Computed values

Compound; Symmetry; System; Theory; Remark; Result
AgCuIn2Se4; I-4; (101) surface, ending in Se over In, from the bulk band edges; r2SCAN+rVV10; -; ionization energy 5.4 eV
FRhS; P3m1, no. 156; F_S; DD-RSH-CAM; further charges may be stable; "trap level Et − Ev (-/+) 1.28 eV; trap depth Ec − Et (-/+) 1.10 eV"
(110) O4VW surface; Cmmm, no. 65; O termination above V; r²SCAN; -; WF 5.4 eV
(011) Rh2VZn surface; Pmmm, no. 47; VZn termination above 2 Rh; r²SCAN; -; mean tensile surface stress (τ11 + τ22)/2 2.5 N/m
(001) Ga3PdSr surface; Cmcm, no. 63; 2 Ga termination above SrPdGa; r²SCAN; -; WF 4.2 eV
EuZn5; P6/mmm; neutral Eu vacancy, Eu-rich; r²SCAN; -; formation energy E_f 2.7 eV
chalcopyrite copper aluminum diselenide; -; Cu diffusing interstitially, ion charge: 1, path: the easiest that leads in all three directions; r2SCAN on a learned potential's paths; -; energy barrier for 3D migration 0.22 eV
(111) Heusler Co2GeMn surface; -; a half layer of Mn termination above Co; r²SCAN; -; "magnetization integrated within the sphere around each topmost Mn atom 3.82 Bohr magnetons; magnetization integrated within the sphere around each topmost Co atom 1.47 Bohr magnetons"
titanium dioxide; -; migration of the Y_Ti–V_Ti pair, rutile, net charge -5; RPA+ on HSE06's orbitals; "The guest and the vacancy have formal charges of one sign, so they may repel, and be kept together only by the definition; this method missed its lab check"; diffusion barrier along [0 0 1] 2.25 eV
TaMn2B4; Immm; neutral B vacancy, site 4i at 0 0 0.43, B-rich; r²SCAN; -; formation energy E_f 1.4 eV
(110) lithium peroxide surface; C2/m, no. 12; Li termination above O, from the bulk band edges; r²SCAN; -; ionization energy 4.5 eV
(10-2) C6H16Ag2Cl4N2 surface; P2_1/c, no. 14; 2 H (out of 3 H) termination above C, H (out of 3 H) and Cl; r2SCAN+rVV10; -; surface formation energy 0.2 J m⁻²